Computed values

At the DFT (LDA) level, perovskite-type BaTiO<sub>3</sub> in which tantalum replaces 1 of the titanium atoms and nitrogen replaces 1 of the oxygen atoms in 8 formula units (lowest arrangement found, stress-free, space group Cm, pseudocubic axes a ≤ b ≤ c, single domain at 0 K and fixed strain) (remark: the same calculation in r2SCAN+rVV10 missed its lab check; the cell is polar, so this may be a frozen ferroelectric's response) shows a smallest principal static dielectric constant ε<sub>s</sub>,min of 54.6, a middle eigenvalue of the static dielectric tensor of 77.5 and a max. principal static k-value of 98.5.